Crystal & System & Functional & Remark & Result \\
\hline
amorphous In-Ga-Zn oxide (In:Ga:Zn = 1:2:1) & O atom (bonded to 1 In and 2 Ga; 2.64 Å from the defect) at an O vacancy holding two H (charge 0; as two H on metals; the missing O was bonded to 2 In, 1 Ga and 1 Zn; nearest metals Zn at 2.1 Å, In at 2.2 Å, Ga at 2.3 Å, In at 2.4 Å and In at 3.3 Å) & LAK on r2SCAN geometries & such values missed their lab check; a learned potential made the glass & ¹⁷O quadrupolar coupling constant C_Q 5.11 MHz \\
alpha-quartz GeO$_{2}$ & Pt$_{Ge}$ & DFT-HSE06 & - & minimum Pt–O interatomic distance in charge state +4 1.86 Å; off-center distance of the Pt dopant, charge state +4 1.90 Å; minimum Pt–O interatomic distance in charge state +3 1.82 Å; off-center distance of the Pt dopant, charge state +3 1.18 Å; minimum Pt–O interatomic distance in charge state +2 1.89 Å; off-center distance of the Pt dopant, charge state +2 1.14 Å \\
Si(100)-(2×1), with one I on each dimer atom & etch step (*Si)2(*SiI)SiI + F2(g) → (*Si)2SiIF + *SiIF (F2 breaking the Si-Si dimer bond), 1.18 nm² cell & rev-vdW-DF2//r2SCAN+rVV10 & not checked against measurements; includes the strain of a crowded layer & reaction energy E$_{rxn}$ of product formation at the best site located, referenced to infinitely separated reactants -6.61 eV \\
(101) face of alpha-cristobalite SiO$_{2}$ carrying 4.9 hydroxyls per square nanometre as single silanols & C atom (in C8H17N2Ni; bonded to 3 H and C; 1.1 Å above the adsorbate-free surface's top heavy atom) of the adsorbed product of the step O-H* + Ni(iPr-amd)2 → O-Ni(iPr-amd)* + HiPr-amd (iPr-amd = N,N'-diisopropylacetamidinato), coverage 0.61 per nm² & r2SCAN+rVV10 & the product may have lower forms & bonded C–H distance 1.09 Å; carbon–carbon bond length 1.52 Å \\